DFT results

Within DFT-LDA, zb-AlN:Nd with Nd on 33.3% of cation sites (zero stress, one Al32Nd16N48 special quasirandom structure (SQS)) (remark: not checked against measurements) is found to have an a lattice parameter of 4.669 angstrom.